HSE06+D3(BJ) gives monoclinic PoCl [C2/m] (+1.5% (001) biaxial strain) a lowest optical phonon frequency at Γ (imaginary shown as negative) of 33.65 1/cm. MACE-MPA-0 (machine-learned potential) gives cubic PbZn$_3$Se$_4$ [P$\bar{4}$3m] (keeping the PbZn$_3$S$_4$ lattice) a lowest optical phonon frequency at Γ (imaginary shown as negative) of -44.33 1/cm. HSE06 predicts that orthorhombic BaSrZr$_2$O$_6$ [Imm2] (keeping the BaSrPb$_2$O$_6$ lattice) has a lowest optical phonon frequency at Γ (imaginary shown as negative) of -32.85 1/cm. HSE06 predicts that NaRuF6 [R-3] (-1% biaxial strain in the (0001) plane) (remark: doubtful: it relaxed to a cell whose proportions differ from the given one's by over 8%) has a lowest optical phonon frequency at Γ (imaginary shown as negative) of 33.31 1/cm.